4H-SiC (P63mc), P on C's site next to vanadium (V, which isn't a vacancy) on Si's site, 4H polytype, charge 0, spin 1, on the quasi-cubic site of C and the quasi-cubic site of Si, about C3v symmetry, nucleus: C with 3 Si at 1.84 Å and 1 V at 1.99 Å, 1.99 Å from the atom with the most spin, mean of 3 alike / hybrid DFT (HSE06) / principal ¹³C hyperfine value (smallest in size) -7.46 MHz / principal ¹³C hyperfine value (middle in size) -11.1 MHz / principal ¹³C hyperfine value (largest in size) -12.6 MHz / core-polarization part of the isotropic ¹³C hyperfine coupling 1.13 MHz